Q: What does PBE0-D3(BJ) give for the gas-phase reaction IrCl4 → IrCl3 + Cl (remark: a ground state's spin is unsure)?
A: The Ir-Cl internuclear distance to the outgoing ligand in the undissociated reactant is 2.214 Å, the Wiberg-Mayer bond order to the leaving group (total) is 0.84, the compliance-based force constant of the bond that breaks is 259 N/m, the Σq_Bader over the atoms of the leaving ligand, reactant state is -0.31 e and the unrelaxed electronic dissociation energy is 288 kJ/mol.